Simulation summary

When In:CdSe in the wurtzite (P6₃mc) phase at [In] = 1.1×10²¹ cm⁻³ (6.25% of the Cd sites) (periodic impurity array (q = 0), undoped r2SCAN+rVV10 latt. params., w/o SOC) is calculated with DFT-r2SCAN (remark: the same calculation in HSE06 missed its lab check), the optical effective mass along c (undoped host with as many electrons in rigid bands) is 0.449 m_e and the optical effective mass perpendicular to c (undoped host with as many electrons in rigid bands) is 0.481 m_e.
When InAlP2 (P-4m2) with 6.25% C substitution for P (1.4×10²¹ cm⁻³) (ordered alloy, periodically repeated neutral dopants, lattice constants fixed at the undoped r2SCAN values, no SOC) is calculated with LAK on r2SCAN geometries (remark: the same calculation in HSE06 missed its lab check), the optical effective mass along c (undoped host with as many holes in rigid bands) is 0.758 m_e and the optical effective mass perpendicular to c (undoped host with as many holes in rigid bands) is 0.720 m_e.
We ran LAK on r2SCAN geometries on Zn2SnO4 (P4122) with Ce on 12.5% of the Zn sites (3.1×10²¹ cm⁻³) (periodic array of neutral dopants, site beside 4 O, at the undoped r2SCAN lattice, no spin-orbit coupling) (remark: the same calculation in HSE06 missed its lab check) and found that its optical effective mass along c (undoped host with as many electrons in rigid bands) is 0.566 m_e and its optical effective mass perpendicular to c (undoped host with as many electrons in rigid bands) is 0.579 m_e.
When Mo-site-doped 2H-MoTe2 (P63/mmc) with an atomic ratio Ta/(Mo + Ta) of 4.17% (5.4×10²⁰ cm⁻³) (layered bulk, periodic dopants (q = 0), undoped r2SCAN+rVV10 cell, w/o SOC) is calculated with r2SCAN on r2SCAN+rVV10 geometries (remark: the same calculation in HSE06 missed its lab check), the optical effective mass along c (undoped host with as many holes in rigid bands) is 2.08 m_e and the optical effective mass perpendicular to c (undoped host with as many holes in rigid bands) is 1.04 m_e.
When Tl-substituted Si3Ge (P-4m2, 6.25% of Ge atoms replaced, dopant density 7.5×10²⁰ cm⁻³) (ordered alloy, periodically repeated neutral dopants, lattice constants fixed at the undoped r2SCAN values, no SOC) is calculated with TASK on r2SCAN geometries (remark: the same calculation in HSE06 missed its lab check), the optical effective mass along c (undoped host with as many holes in rigid bands) is 0.314 m_e and the optical effective mass perpendicular to c (undoped host with as many holes in rigid bands) is 0.315 m_e.